Calculated properties

| Compound | Symmetry | Functional | Remark | Formation energy per atom [eV/atom] |
|---|---|---|---|---|
| orthorhombic Tl<sub>2</sub>Cu<sub>2</sub>STe | Amm2 | PET-OMAD-S (machine-learned potential) | - | -0.12 |
| triclinic TiNiAl<sub>4</sub> | P-1 | r²SCAN+rVV10 | doubtful: it includes the strain energy of another functional's geometry | -0.34 |
| rhombohedral TiZrCN | R3m | LDA | - | -1.53 |
| orthorhombic Ca<sub>2</sub>ZnO<sub>3</sub> | Immm | r²SCAN | - | -2.60 |
| monoclinic C<sub>8</sub>H<sub>7</sub>NSe<sub>2</sub> | P2<sub>1</sub> | r²SCAN+D4 | - | 0.05 |
| tetragonal oxygen difluoride | P4<sub>2</sub>/mnm | LDA | doubtful: it includes the strain energy of another functional's geometry | 0.34 |
| trigonal HgZn<sub>7</sub>S<sub>6</sub>Se<sub>2</sub> | P3m1 | PET-OMat-S (machine-learned potential) | - | -0.69 |
| monoclinic ZrNbS<sub>4</sub> | P2/m | LDA | doubtful: it includes the strain energy of another functional's geometry | -1.40 |